Computed values

B1 Pd1 Ta1 in No. 63; r2SCAN meta-GGA; shear modulus: 133 GPa; Young's modulus: 340 GPa; Poisson ratio: 0.28; density: 13.3 g/cm³; hydrostatic bulk modulus: 257 GPa; universal anisotropy index: 0.91